When an O atom (neighbours Ga at 1.91 Å (which has 4 O), Ga at 1.98 Å (4 O), Zn at 2.03 Å (4 O), In at 2.29 Å (5 O); 3.05 Å from the defect) at an O vacancy (charge +2; the missing O was bonded to 2 In and 2 Zn; nearest metals Zn at 2.2 Å, Zn at 2.2 Å, Ga at 2.7 Å, In at 2.8 Å and In at 2.9 Å) in amorphous In-Ga-Zn oxide (In:Ga:Zn = 1:1:4) is calculated with LAK on r2SCAN geometries (remark: such values missed their lab check; a learned potential made the glass; the sign means little, as η is near 1), the ¹⁷O C_Q is -2.14 MHz and the EFG tensor asymmetry is 0.97.
When an O atom (bonded to 1 In and 3 Ga at 1.91 to 2.32 Å) in a-In-Ga-O (cation ratio In:Ga = 1:2) (undefected host, quenched structure no. 7) is calculated with r2SCAN with semicore states (remark: such values missed their lab check; a learned potential made the glass), the ¹⁷O C_Q is 2.99 MHz.